{"formula": "Sn4Ir3", "sg": "R-3m, rhombohedral", "case": "(10-11) facet, thickness t = 10.7 Å", "xc": "PBEsol", "surface formation energy [J m⁻²]": 1.15}